At the r2SCAN+U level, Cs2PuCl5 (space group Pnma) shows a number of electrons in occupied 5p states per Cs atom of 6.0, an occupied Cs 5p band center relative to the valence band maximum of -7.65 eV, a number of electrons in occupied 6d states per Pu atom of 1.8, a number of electrons in occupied 5f states per Pu atom of 5.2, an occupied Pu 5f band center relative to the valence band maximum of -0.54 eV and a number of electrons in occupied 3p states per Cl atom of 5.5.